[PBEsol on rescaled r2SCAN geometries] Ru in P63/mmc, free-standing 0.21 nm thick (0001) film, 1 atomic layer: Fermi-level DOS per atom = 1.93 states/(eV atom)